| Formula | Symmetry | Method | Mean energy of a set of vacancies [eV] |
|---|---|---|---|
| MgZr$_{12}$Al$_3$ | P$\bar{6}$m2 | r²SCAN | 2.20 |
| Sr3RhSn3 | C2/m | r²SCAN | 1.31 |
| LaOs$_2$GeSi | I4mm | r²SCAN | 2.56 |
| Hf$_3$Al | Pm$\bar{3}$m | r²SCAN | 2.31 |
| Ho$_2$ZrRu$_2$Si$_3$ | Cmcm | r²SCAN | 2.30 |
| Ca2PtSi3 | P6/mmm | r²SCAN | 2.05 |
| Zr$_2$Fe$_3$Ni | P6$_3$/mmc | r²SCAN | 2.41 |
| ScHfRe$_3$Al | P6$_3$mc | r²SCAN | 3.54 |
| ZrSiSb | I4/mmm | r²SCAN | 1.63 |
| CsCl-type CoAl | - | r²SCAN | 1.71 |
| Zr$_3$Si | P4$_2$/n | r²SCAN | 2.59 |
| Sc4Zr2Cu8Be12Zn3 | C2/m | r²SCAN | 1.81 |
| Sc$_2$NiAl$_8$ | P4/mmm | r²SCAN | 1.17 |
| HfZr11Si6 | Fmm2 | r²SCAN | 3.36 |
| VRu$_2$Ir$_2$ | C2/c | r²SCAN | 2.57 |
| Y$_4$Ni$_{11}$In$_{20}$ | C2/m | r²SCAN | 0.98 |
| ZrTa$_8$Ni$_{18}$ | I4/mmm | r²SCAN | 1.83 |
| TiTaNbMo$_2$Tc$_2$ | Cmmm | r²SCAN | 3.53 |
| YNi$_2$Cu$_3$ | P6/mmm | r²SCAN | 1.58 |
| V6GeSi | Pm-3 | r²SCAN | 2.26 |
| NbGe | P2$_1$3 | r²SCAN | 2.62 |
| ScCoSi | Pnma | r²SCAN | 2.43 |
| Mn3Pd | Pm-3n | r²SCAN | 1.33 |
| Fe$_2$Pd | Fd$\bar{3}$m | r²SCAN | 1.21 |